DFT results

Formula & Case & Functional & Remark & E_ads per O atom vs. gas-phase H2O − H2, negative when exothermic [eV] \\
\hline
O-covered Rh(100) surface & O coverage of 5.2 atoms/nm² & rev-vdW-DF2 & this method missed its lab check on pure metals & 0.33 \\